Sn3Sb2As in I4/mmm, (001) surface, 17.9 Å film
functional: HSE06
remark: doubtful
E_vac − E_F: 4.3 eV

Al6 Ir5 in C2/m, cadmium substituting for aluminum (CdAl) (12-fold site), 1 in every 18 substituted
functional: HSE06
remark: doubtful: it includes the strain energy of another functional's geometry
energy of substitution: 2.3 eV

Al9 Ni1 Pt5 in P3m1
functional: r2SCAN
unit-cell parameter a: 4.177 Å
lattice parameter c: 15.46 Å

Mo5 N6 W1 in R32, neutral molybdenum monovacancy (VMo) (site 1 of 3), vs. pure elements, 48 atoms/cell
functional: r2SCAN+SOC
formation energy E_f: -1.4 eV

NbAgIn2 in P4/mmm
functional: r2SCAN
unit-cell parameter a: 4.375 Å
lattice parameter c: 4.043 Å

Co1 V1(110) in Pm-3m, 10.1 Å slab
functional: N12
E_vac − E_F: 4.3 eV

Nb4 Pt1 Ta5, (110)-oriented film, approximately 9 Å thick, {110} in cubic notation, with hafnium replacing the outermost niobium
functional: r2SCAN
E_vac − E_F: 4.5 eV

Sc3MnAl3Si2 in P31m, neutral Si-on-Al antisite, 27-atom cell
functional: GAM
remark: not the ground state
electronic density of states near the Fermi level (within about 0.4 eV): 0.579 states/eV per atom
DOS spin polarization near E_F: -30.09 %
net spin magnetization integrated over the cell: 7.427 μB
maximum site-projected spin moment: 3.012 μB